| compound | space group | theory | result |
|---|---|---|---|
| AgCuGa2Se4 | I-4 | DFT (r2SCAN) | shortest Ga–Se bond length 2.42 angstrom; shortest Cu–Se bond length 2.43 angstrom; shortest Ag–Se bond length 2.61 angstrom |
| YZrP2 | R-3m | DFT (r2SCAN) | G 74.8 GPa; modulus of elasticity in tension 185 GPa; Poisson's ratio σ 0.23; crystal density 4.92 g/cm3; B 115 GPa; universal anisotropic index 0.76 |
| In2Ga7 | P-31m | DFT (r2SCAN) | interband contribution to ε2 at 0.5 eV 98; interband contribution to ε2 at 0.75 eV 34; interband contribution to ε2 at 1 eV 16; interband contribution to ε2 at 1.25 eV 22; interband contribution to ε2 at 1.5 eV 29; interband contribution to ε2 at 2 eV 37 |
| SrLa4Al4TiO15 | Cmmm | DFT (r2SCAN) | C44 157 GPa; C55 157 GPa; C66 108 GPa |
| RhPdSn | P6_3/mmc | DFT (r2SCAN) | Re(ε) at 633 nm -1.8; imaginary relative permittivity (2nk) at 633 nm 15 |
| Cs2AcScTe4 | P2/m | r2SCAN+rVV10 | zz component of the Sc electric-field-gradient tensor in its principal axis system 0.80 ×10²¹ V/m²; EFG asymmetry parameter η at the Sc site 0.60; Sc quadrupolar coupling magnitude 4.26 MHz; position of the highest-frequency peak in the scandium NQR spectrum 0.879 MHz; zz component of the Ac electric-field-gradient tensor in its principal axis system -8.58 ×10²¹ V/m²; EFG asymmetry parameter η at the Ac site 0.94 |
| CaHfWO6 | P-31c | DFT (r2SCAN) | heat of formation -3.08 eV atom⁻¹ |
| CoRu4Al5 | P4/mmm | DFT (r2SCAN) | mean Bader charge on cobalt atoms -1.60 e; mean Bader charge on ruthenium atoms -2.14 e; mean Bader charge on aluminum atoms 2.03 e |
| Zr3FeIr2Ga2Al | Cm | DFT (r2SCAN) | heat of formation -0.76 eV atom⁻¹ |
| LaY2Mg3Pt3 | Amm2 | DFT (r2SCAN) | G 27.2 GPa; modulus of elasticity in tension 73.8 GPa; Poisson's ratio σ 0.35; crystal density 8.19 g/cm3; B 84.7 GPa; universal anisotropic index 0.26 |
| KAg2 | P6_3/mmc | DFT (r2SCAN) | density of states at the Fermi energy 0.25 per eV per atom |
| La2PdAl | P4/mmm | DFT (r2SCAN) | average Bader volume of La 23.9 Å^3; average Bader volume of Pd 27.3 Å^3; average Bader volume of Al 29.8 Å^3 |
| SrFeIO6 | P312 | DFT (r2SCAN) | shortest I–O bond length 1.88 angstrom; shortest Fe–O bond length 2.02 angstrom; shortest Sr–O bond length 2.54 angstrom |
| C16H10HgN4O2 | P-1 | r2SCAN with spin–orbit coupling | magnitude of the valence-band spin splitting 0.00 meV; VB spin-splitting coefficient α 0.00 eV Å; conduction-band spin splitting 0.00 meV; spin-splitting strength α in the conduction band 0.00 eV Å |
| Cu2CdGeSe3S | Cm | DFT (r2SCAN) | ratio of bulk modulus to shear modulus 2.57; longitudinal sound velocity 4.33 km s⁻¹; vt 2.19 km s⁻¹; average speed of sound 2.45 km s⁻¹; ΘD 260 K; glass limit of κ_lat 0.61 W/m-K |
| TiNbGa6 | P4/mmm | DFT (r2SCAN) | computed VBM–CBM gap 0.00 eV |
| C16H12ClFN2 | P-1 | r2SCAN+rVV10 | heat of formation -0.08 eV atom⁻¹ |
| Sr3Y2BiCu3FeO12 | Amm2 | r2SCAN+U | Cu-site μ_spin magnitude (incl. SOC) 0.53 μ_B; Fe-site μ_spin magnitude (incl. SOC) 3.70 μ_B; total spin magnetic moment with spin-orbit coupling 4.00 μB per formula unit |
| Bi2Pd3O8 | C2/m | DFT (r2SCAN) | pressure coefficient of the band gap dE_g/dP -22.0 meV/GPa; computed hydrostatic deformation potential of the gap (dE_g/dlnV) 2.93 eV; computed V(∂Eg^dir/∂V) 0.97 eV; normalized volume derivative of the magnetic moment, (V/M)(dM/dV) 0.20; B 133 GPa |
| LaRhPO | P4/nmm | DFT (r2SCAN) | net magnetization 0.09 μB/atom |
| MnPF | P-1 | DFT (r2SCAN) | atomic volume 16.0 A^3/atom |
| NaBa2AlP3 | C2/m | r2SCAN+rVV10 | heat of formation -1.07 eV atom⁻¹ |
| Li2Fe(PO4)2 | P-1 | r2SCAN+U | me* at 27° from [1−11] 4.3 m0 |
| Ca3AgAl3Sn2 | P-62m | DFT (r2SCAN) | interband contribution to ε2 at 0.5 eV 8.6; interband contribution to ε2 at 0.75 eV 14; interband contribution to ε2 at 1 eV 52; interband contribution to ε2 at 1.25 eV 41; interband contribution to ε2 at 1.5 eV 28; interband contribution to ε2 at 2 eV 29 |
| SnRuIrO6 | P4_2nm | DFT (r2SCAN) | n-type DOS effective mass 6.2 m0; effective conduction band density of states (300 K) 3.9e+20 cm^-3; energy separation to the next conduction band of the same spin 0.00 eV; exchange splitting between the conduction band minima of the two spin channels 0.06 eV; hole effective mass 2.2 m0; valence band DOS mass 3.7 m0 |
| Y3Au | Cmcm | DFT (r2SCAN) | heat of formation -0.49 eV atom⁻¹ |
| NiMn2O4 | P1 | r2SCAN+U | mean Bader charge on nickel atoms 1.32 e; mean Bader charge on manganese atoms 1.78 e; mean Bader charge on oxygen atoms -1.22 e |
| K3TlU2Se6 | C2/m | r2SCAN+rVV10 | U-site μ_spin magnitude (incl. SOC) 1.82 μ_B; total spin magnetic moment with spin-orbit coupling 3.76 μB per formula unit |
| Rb2VTe3 | P-1 | hybrid DFT (HSE06) | computed VBM–CBM gap 1.53 eV |
| KTl2PuF6 | P-1 | r2SCAN+U | energy above the convex hull 75 meV atom⁻¹; crystal density 6.51 g/cm3 |
| Co(OH)2 | C2/m | r2SCAN+U+rVV10 | largest local spin moment inside an integration sphere 2.64 μ_B |
| ScTi4N5 | Immm | DFT (r2SCAN) | VLT (10 nm film) 75 %; hyperbolic window width 0.00 eV; mean imaginary dielectric constant ε₂ due to interband transitions at wavelengths of 800 to 2500 nm 19 |